Q: What does HSE06 give for HfPd2In (P4/mmm)?
A: The lowest optical phonon at the zone centre (negative if imaginary) is 83.09 cm⁻¹.

Task: estimate the r2SCAN+D3(BJ) result for C₁₆H₆S₆ (C2/c) (pressurized to 6 GPa).
Answer: lowest optical phonon at the zone centre (negative if imaginary) 44.56 cm⁻¹

Q: What does r²SCAN give for ScNaTe₂ (R3̄m)?
A: The lowest optical phonon at the zone centre (negative if imaginary) is 92.38 cm⁻¹.

Task: estimate the PET-OMat-S (machine-learned potential) result for RbB₃S₅ (P1).
Answer: lowest optical phonon at the zone centre (negative if imaginary) 51.65 cm⁻¹

Q: What does PET-MAD-S 1.6 (machine-learned potential) give for Al₂In₄N₃As₃ (P3m1)?
A: The lowest optical phonon at the zone centre (negative if imaginary) is 30.45 cm⁻¹.

Task: estimate the MACE-MPA-0 (machine-learned potential) result for Al₃Y₂LaO₉ (Cm).
Answer: lowest optical phonon at the zone centre (negative if imaginary) -146.3 cm⁻¹

Q: What does PBEsol give for LuSb₂O₄Cl (P4/mmm)?
A: The lowest optical phonon at the zone centre (negative if imaginary) is 73.14 cm⁻¹.

Task: estimate the SevenNet-l3i5 (machine-learned potential) result for ScCa₂O₃F (P4/nmm).
Answer: lowest optical phonon at the zone centre (negative if imaginary) -121.2 cm⁻¹

Q: What does PBEsol give for Ga3Al3P4N2 (P3m1)?
A: The lowest optical phonon at the zone centre (negative if imaginary) is 51.22 cm⁻¹.

Task: estimate the MACE-MPA-0 (machine-learned potential) result for Zn₂HgCdTe₂Se₂ (P1).
Answer: lowest optical phonon at the zone centre (negative if imaginary) 34.04 cm⁻¹

Q: What does EAM (force field) give for Ni₅Pd₂Co₅ (C2/m)?
A: The lowest optical phonon at the zone centre (negative if imaginary) is 121.9 cm⁻¹.

Q: What does r²SCAN give for ScCu2Zn (P4/mmm)?
A: The lowest optical phonon at the zone centre (negative if imaginary) is 137.6 cm⁻¹.